Computed values

A (1 0 0) slab of sørensenite (Na4Be2SnSi6O18·2H2O) (a half-occupied layer of Be termination above 2 O) was studied in r2SCAN, where its theoretical gap at face equals 5.00 eV.

La2ScCrS6 (0 0 1) (space group P2_1/c) (a half-occupied layer of La2S2 termination above 2 S, ScCr, 2 S and La2S2) was studied in r2SCAN, where its theoretical gap at face equals 1.18 eV.

Within r2SCAN+rVV10, a (2 0 -1) slab of antimony telluride (Sb2Te3) (space group C2/m) (Te termination above Sb) is found to have a theoretical gap at face of 0.33 eV.

Within r2SCAN, wurtzite boron arsenide (11-20) (space group P6_3mc) (BAs termination above BAs) is found to have a theoretical gap at face of 0.53 eV.

Within r2SCAN, MgZn2N2 (10-11) (space group P-3m1) (Zn termination above N) is found to have a theoretical gap at face of 0.69 eV.

Within r2SCAN, WTeO6 (10-10) (space group R-3) (2 O termination above WTeO2) is found to have a theoretical gap at face of 1.34 eV.

α-yttrium disilicate (0 0 1) (O termination above O, O and Si) was studied in r2SCAN, where its theoretical gap at face equals 5.12 eV.

The (11-1) surface of AgPtF5 (space group C2/c) (ending in Ag over F) was studied in r2SCAN, where its theoretical gap at face equals 0.48 eV.

The (011) surface of ScFe2Si2 (space group Pbcm) (ending in Sc over Si) was studied in r2SCAN, where its theoretical gap at face equals 0.00 eV.

The (010) surface of Y3GaO6 (space group Cmc21) (ending in 2 O over O and 3 Y) was studied in r2SCAN, where its theoretical gap at face equals 3.26 eV.

InRhO3 (0 0 1) (space group Pnma) (2 O termination above O) was studied in r2SCAN, where its theoretical gap at face equals 0.61 eV.

Tl2Sn2S3 (1 0 0) (space group C2/c) (S termination above TlSn) was studied in r2SCAN+rVV10, where its theoretical gap at face equals 0.82 eV.

Within r2SCAN, the (100) surface of Hf3N4 (space group C2/m) (ending in half a plane of Hf over N) is found to have a theoretical gap at face of 1.02 eV.

Within r2SCAN, a (1 0 1) slab of yttrium oxyfluoride (YOF) (space group Pnma) (F (out of YF) termination above Y (out of YF) and O) is found to have a theoretical gap at face of 4.99 eV.

The (120) surface of Cu2MgSiS4 (space group Pmn21) (ending in CuS over Mg, S and S) was studied in r2SCAN, where its theoretical gap at face equals 2.22 eV.

Within r2SCAN, Nb2P4O15 (0 0 1) (space group P2_1) (O termination above 2 O) is found to have a theoretical gap at face of 2.95 eV.

Within r2SCAN, Ca3Ga2N4 (1 1 0) (space group C2/c) (Ca termination above N) is found to have a theoretical gap at face of 1.55 eV.

BaHf2O5 (0 1 0) (space group C2/m) (BaHf2O5 termination above BaHf2O5) was studied in r2SCAN, where its theoretical gap at face equals 3.65 eV.

Ba3SrBiO6 (10-11) (space group R-3) (a half-occupied layer of Bi termination above O and BaO) was studied in r2SCAN, where its theoretical gap at face equals 0.77 eV.

A (0 0 1) slab of tin(II) oxide carbodiimide (Sn2O(CN2)) (space group Pccn) (a half-occupied layer of O termination above N) was studied in r2SCAN, where its theoretical gap at face equals 1.58 eV.

The (010) surface of Li2CoGeS4 (space group Pc) (ending in LiCoS2 over S) was studied in r2SCAN, where its theoretical gap at face equals 1.40 eV.

luzonite-type InGa3P4 (1 0 0) (a half-occupied layer of Ga termination above 2 P) was studied in r2SCAN, where its theoretical gap at face equals 1.37 eV.

BaZn2V2O8 (10-11) (space group P-3) (O termination above Zn) was studied in r2SCAN, where its theoretical gap at face equals 3.81 eV.

Within r2SCAN+rVV10, the (100) surface of C4H4CdN4O6 (space group P21/c) (ending in half a plane of O over N, O, O, O, H, H, half a plane of O and H) is found to have a theoretical gap at face of 2.43 eV.